Computed values

Task: estimate the r²SCAN result for an amorphous SiO2/HfO2 stack with an oxide layer whose cations are 50% silver and 50% barium (remark: a learned potential made the glass).
Answer: increase in stack thickness 2.49 Å and energy per cation with respect to the bulk crystalline oxide -0.775 eV

Task: estimate the r²SCAN result for a-SiO2/a-HfO2 (Ta oxide layer) (remark: a learned potential made the glass).
Answer: increase in stack thickness 3.31 Å and energy per cation with respect to the bulk crystalline oxide 0.171 eV